First-principles data

Task: estimate the HSE06 ΔSCF on r2SCAN geometries result for Sc on Hf's site next to a vacancy of O in HfZrO4 (space group Pc) (polar orthorhombic phase, Hf and Zr in alternate (001) planes, charge +1, on the O site with 2 Hf at 2.04 to 2.13 Å and 1 Zr at 2.17 Å, atom: Sc with 6 O at 2.07 to 2.26 Å, part of the defect) (remark: such values missed their lab check, which had only other elements).
Answer: Sc 2p core-level binding energy shift relative to substitutional Sc on the Hf site in charge state -1 0.36 eV

Task: estimate the PBEsol ΔSCF on r2SCAN geometries result for Sc on Ti's site next to Sc on Ti's site in tetragonal SrTiO3 (space group I4/mcm) (charge 0, atom: Sc with 6 O at 2.02 to 2.09 Å, part of the defect) (remark: such values missed their lab check, which had only other elements).
Answer: Sc 2p core-level binding energy shift relative to substitutional Sc on the Ti site in charge state -1 0.02 eV

Task: estimate the HSE06 ΔSCF on r2SCAN geometries result for the Sc-H pair (Sc_Al–Hᵢ) in aluminium nitride (charge -1, atom: Sc with 1 H at 1.83 Å and 4 N at 2.07 to 2.12 Å, part of the defect) (remark: such values missed their lab check, which had only other elements).
Answer: Sc 2p core-level binding energy shift relative to substitutional Sc on the Al site in charge state 0 -0.93 eV

Q: What does HSE06 ΔSCF on r2SCAN geometries give for the Sc-O pair (Sc_Si–Oᵢ) in 4H-carborundum (4H polytype, charge -1, on the Si site with 4 C at 1.88 to 1.89 Å and the C site with 4 Si at 1.89 Å, atom: Sc with 1 O at 2.00 Å and 5 C at 2.12 to 2.90 Å, part of the defect) (remark: such values missed their lab check, which had only other elements)?
A: The Sc 2p core-level binding energy shift relative to substitutional Sc on the Si site in charge state -1 is -0.31 eV.

Q: What does PBEsol ΔSCF on r2SCAN geometries give for the B-Sc pair (B_Ga–Sc_Ga) in gallium mononitride (charge 0, atom: Sc with 4 N at 2.05 to 2.10 Å, part of the defect) (remark: such values missed their lab check, which had only other elements)?
A: The Sc 2p core-level binding energy shift relative to substitutional Sc on the Ga site in charge state 0 is 0.10 eV.